compound, symmetry, method, N_4d(EF) of Y in states/(eV·Y atom), N_4d(EF) of Ru in states/(eV·Ru atom), N_4d(EF) of Pd in states/(eV·Pd atom)
tetragonal Pd3 Ru1 Y4, P4/mmm, DFT (r2SCAN), 0.46, 0.22, 0.14